Computed values

We ran r²SCAN on orthorhombic La6N3S4Br in Pnma, orthorhombic and found that its average Bader charge of La is 1.88 e, its average Bader charge of N is -1.70 e, its average Bader charge of S is -1.35 e and its average Bader charge of Br is -0.76 e.
We ran r²SCAN on orthorhombic intermetallic Mg5PdAg6 in Immm, orthorhombic and found that its average Bader charge of Mg is 1.55 e, its average Bader charge of Pd is -0.79 e and its average Bader charge of Ag is -1.16 e.